Ir-193 Moessbauer spectrometry of WRh2Ir [#38] was studied in r2SCAN, where its quadrupole splitting (Ir) equals 0.91 mm/s, its field gradient Vzz (Ir) equals 5.19 ×10²¹ V/m² and its field gradient's asymmetry (Ir) equals 0.96. Hole transport in tetragonal BaCu2S2 was studied in HSE06 with spin–orbit coupling, where its Seebeck coefficient at 900 K (doping 1e+18 per cm³) equals 804 μV/K, its Seebeck coefficient at 900 K (doping 1e+19 per cm³) equals 610 μV/K, its Seebeck coefficient at 900 K (doping 1e+20 per cm³) equals 412 μV/K and its Seebeck coefficient at 900 K (doping 1e+21 per cm³) equals 219 μV/K. BiInS2 [#166] was studied in r2SCAN with spin–orbit coupling (remark: The undoped crystal's own electrons and holes change the coefficient by 10 μV/K or more up to 10²¹ per cm³ at 300 K, up to 10²¹ at 600 K and up to 10²¹ at 900 K, and the second set's often at heavier doping and lower temperature too. Those values, of which some even have their sign reversed, hang on the overlap, and on giving electrons and holes the same relaxation time. r2SCAN can close a real gap. HSE06 gives these bands no gap), where its undoped Seebeck coefficient with scattering by density of states (600 K) equals 1 μV/K. Within r2SCAN+rVV10, Ce6US12 [#148] is found to have a mean Bader charge (Ce) of 1.95 e, a mean Bader charge (U) of 2.18 e and a mean Bader charge (S) of -1.15 e.